r²SCAN on r²SCAN+rVV10 geometries run on uncovered (110) face of molybdenum, surface Mo atom (bonded to 10 Mo, and to Cl of the adsorbate; level with the adsorbate-free surface's top heavy atom; one of 7 alike) beside reacted NbCl5 (split into Cl2Nb (on Mo) and 3 × Cl (on Mo)), adsorbed at an areal density of 0.89/nm² (remark: other products may be lower) finished: Bader charge of Mo (ground state) = 0.14 e, Bader charge of Mo (with the core hole, counting its charge) = -0.29 e, range of the initial-state Mo 3d5/2 shifts over the like atoms (highest less lowest) = 0.12 eV